Computed values

As on Si's site next to Sc on Si's site in 4H-SiC [P63mc] (4H polytype, charge 0, on the Si site with 4 C at 1.89 to 1.90 Å and the Si site with 4 C at 1.88 to 1.89 Å) was studied in DFT-r2SCAN (remark: such values missed their lab check), where its initial-state chemical shift of the carbon 1s binding energy for one atom 1.2 Å from the centre of the defect, referenced to the perfect lattice equals -0.01 eV, its initial-state C 1s core-level shift (CLS) in binding energy vs. pristine bulk, mean over 2 atoms 2.5 Å from the defect centre equals 0.88 eV, its initial-state C 1s core-level shift (CLS) in binding energy vs. pristine bulk, mean over 2 atoms 2.6 Å from the defect centre equals -1.01 eV, its initial-state Si 2p core-level shift (CLS) in binding energy vs. pristine bulk, mean over 2 atoms 2.7 Å from the defect centre equals 0.00 eV, its initial-state chemical shift of the carbon 1s binding energy for one atom 3.4 Å from the centre of the defect, referenced to the perfect lattice equals 0.80 eV and its initial-state chemical shift of the carbon 1s binding energy for one atom 3.5 Å from the centre of the defect, referenced to the perfect lattice equals -1.08 eV.